When rhombohedral NaIBr₆ (R3̄) is calculated with HSE06 (remark: doubtful), the reciprocal of the direction-averaged inverse hole effective mass is 3.482 m_0.